Simulation summary

platinum monogermanide (PtGe) (space group C2/m) was studied in DFT (r2SCAN), where its Pt 5d orbital occupancy per atom equals 9.0, its occupied Pt 5d band center relative to the Fermi level equals -4.03 eV, its Ge 4s orbital occupancy per atom equals 1.5, its occupied Ge 4s band center relative to the Fermi level equals -9.15 eV, its Ge 4p orbital occupancy per atom equals 2.6 and its occupied Ge 4p band center relative to the Fermi level equals -4.38 eV.